Calculated properties

| compound | space group | functional | mean atomic volume [Å3/atom] |
|---|---|---|---|
| SnPbSSe | P3m1 | revTPSS | 27 |